DFT results

Crystal; Space group; System; Functional; Surface energy [J/m²]
rhombohedral Al2Mo3Ti3(10-10) surface; R32; 8.1 Å film; PBEsol; 2.4